DFT results

Within r²SCAN, Sr₂RhAu₃Ga₄ [P4̄m2] is found to have an average Bader volume per Sr atom of 18.4 Å³, an average Bader volume per Rh atom of 22.1 Å³, an average Bader volume per Au atom of 26.9 Å³ and an average Bader volume per Ga atom of 16.6 Å³.

KBa2V2F11 [C2/m] was studied in r²SCAN+U, where its average Bader volume per K atom equals 23.0 Å³, its average Bader volume per Ba atom equals 22.5 Å³, its average Bader volume per V atom equals 7.6 Å³ and its average Bader volume per F atom equals 15.3 Å³.

Within r²SCAN, MgPd2Pt [Fm-3m] is found to have an average Bader volume per Mg atom of 5.4 Å³, an average Bader volume per Pd atom of 18.4 Å³ and an average Bader volume per Pt atom of 19.5 Å³.

Rb₃AsSe₁₆ [Fd3̄] was studied in r²SCAN+rVV10, where its average Bader volume per Rb atom equals 27.4 Å³, its average Bader volume per As atom equals 16.7 Å³ and its average Bader volume per Se atom equals 29.9 Å³.

Within r²SCAN, Ni₂FeSe₄ [C2/m] is found to have an average Bader volume per Ni atom of 10.8 Å³, an average Bader volume per Fe atom of 10.8 Å³ and an average Bader volume per Se atom of 23.1 Å³.

Within r²SCAN, ZrNi₅Zn₇ [Imm2] is found to have an average Bader volume per Zr atom of 14.6 Å³, an average Bader volume per Ni atom of 12.6 Å³ and an average Bader volume per Zn atom of 13.2 Å³.

SrCaPd [P2₁/c] was studied in r²SCAN, where its average Bader volume per Sr atom equals 24.7 Å³, its average Bader volume per Ca atom equals 22.8 Å³ and its average Bader volume per Pd atom equals 47.8 Å³.

Within r²SCAN, SrLaN₄ [C2] is found to have an average Bader volume per Sr atom of 16.8 Å³, an average Bader volume per La atom of 19.8 Å³ and an average Bader volume per N atom of 13.3 Å³.